Calculated properties

| formula | system | method | remark | ionization energy [eV] |
|---|---|---|---|---|
| germanium monosulfide | 2D sheet, ε_biax = +0.5% in plane | r²SCAN | - | 5.37 |
| InGaSe2 | 2D sheet, ε_biax = +0.75% in plane | GGA-PBEsol | doubtful | 5.85 |
| CdPSe3 | 2D sheet, ε_biax = +4% in plane | GGA-PBEsol | - | 5.76 |
| Hf2S2SeTe | 2D sheet | GGA-PBE | - | 4.93 |
| WSSe | 2D sheet, ε_biax = -1.6% in plane | r²SCAN | doubtful | 5.92 |
| HfZrS4 | 2D sheet, uniaxially strained in-plane by +1%, normal to a shortest lattice vector | optB88-vdW | - | 6.72 |
| Mo3S4Se2 | 2D sheet, ε_biax = +1% in plane | GGA-PBE | doubtful | 5.98 |
| CuAlI4 | 2D sheet, ε_biax = +0.5% in plane | HSE03 | - | 5.62 |
| Mo2S3Se | 2D sheet, ε_biax = -1.2% in plane | r²SCAN | doubtful | 6.14 |
| Sb2STe2 | 2D sheet | HSE06@PBE | doubtful | 5.77 |
| Sn2SeTe | 2D sheet, ε_biax = +2% in plane | GGA-PBE | - | 4.41 |
| BiSbSe2Te | 2D sheet | HSE | - | 6.07 |
| tungsten disulfide | 2D sheet | HSE06+SOC | - | 5.89 |
| Bi5SbSeTe8 | 2D sheet, ε_biax = +2% in plane | GGA-PBEsol | - | 5.35 |
| MoSSe | sheet | WC | - | 5.60 |
| zirconium disulfide | 2D sheet, lattice parameters set to ZrSe2 values | GGA-PBEsol | - | 6.56 |